- ScI3 (P63/mmc): r²SCAN+rVV10 m*_DOS,e 1.49 m₀, minimum directional electron effective mass 0.39 m₀, effective electron mass mn* in the direction of largest mass 3.75 m₀, vertical energy gap from the conduction band edge to the next band up 0.23 eV, hole density-of-states effective mass 2.20 m₀, mh* along the lightest direction 0.67 m₀
- CaPtSi (Pnma): r²SCAN, from the optical spectrum free-carrier plasma frequency ωp 4.22 eV
- NaSi2N3 (Cmc21): HSE06 theoretical band gap 5.81 eV
- Bi8Te3 (R-3m): r2SCAN width of the energy window where the principal components of Re ε differ in sign 0.00 eV, chroma C* 3, L* 90, a* value -1, b* -2, flat-surface solar absorptance 30 %
- K2SbAsSe4 (C2): HSE06 theoretical band gap 1.84 eV
- BaAu2Se2 (I41/amd): r2SCAN average volume per atom 29.9 Å3/atom
- La2YAl (P4/mmm): r2SCAN density 5.49 g/cm3, energy relative to competing phases 62 meV per atom, cohesive energy Ec 4.09 eV atom⁻¹, density of states at the Fermi level 0.98 per eV per atom
- BaI2·H2O (Pnma): r²SCAN+rVV10 shear modulus of elasticity 12 GPa, Young's modulus 30 GPa
- SrZn2P2 (P-3m1), temperature: 300, grain: 50: Boltzmann equation in PET-MAD (on a structure that the potential relaxed and DFT didn't) orientationally averaged κph at T = 300 K from the BTE with MLIP force constants 9.10 W m-1 K-1, maximum directional lattice thermal conductivity κ_lat at T = 300 K (BTE with MLIP force constants) 9.80 W m-1 K-1, lowest directional lattice thermal conductivity at 300 K from the Boltzmann transport equation with a machine-learning interatomic potential 7.60 W m-1 K-1, max-to-min anisotropy ratio of the phonon thermal conductivity at 300 K from BTE calculations with a machine-learned force field 1.30, directionally averaged lattice thermal conductivity κL of the isotopically pure crystal at 300 K from the phonon BTE with an ML potential 9.60 W m-1 K-1, MLIP-BTE average phonon linewidth normalized by frequency at 300 K 1.9 %
- PbBrCl (lead bromide chloride) (Pnma): r²SCAN+rVV10 density 6.13 g/cm3, energy relative to competing phases 37 meV per atom, cohesive energy Ec 3.21 eV atom⁻¹
- Cs2PoS2 (Immm): r2SCAN high-frequency relative permittivity 5.64, lowest optical phonon frequency ω_opt(Γ) 36 cm⁻¹, highest phonon frequency at Γ with the non-analytical term correction 252 cm⁻¹, mean polar phonon frequency 45 cm⁻¹
- Mg2ZnTeO6 (Ibca): r2SCAN magnetic moment per atom 0.00 Bohr magnetons per atom
- Cs3YSb2O6 (P-3m1): HSE06 theoretical band gap 3.80 eV
- Y5PdTe4 (I4/m): r²SCAN, from the optical spectrum free-carrier plasma frequency ωp 1.88 eV
- SrZnSi (P63/mmc): PBEsol minimum eigenvalue of the electron-phonon resistivity tensor ρe-ph at 300 K 42.72 micro-ohm cm, resistivity anisotropy ρ_max/ρ_min 3.99, phonon contribution to the electrical resistivity at 77 K (Ziman formula) 8.32 micro-ohm cm, phonon-limited (1/ρ)(dρ/dT) at T = 300 K 0.37 % per K, Drude relaxation time at 300 K 18.0 fs, ħω_p (PBEsol) 2.19 eV
- InS (indium(II) sulfide) (C2/m): r²SCAN+rVV10 highest hole effective mass in any crystal direction 0.91 m₀, hole density-of-states effective mass 0.70 m₀, VB1–VB2 splitting at the VBM 1.40 eV, minimum splitting between the top two valence bands near the VBM 1.11 eV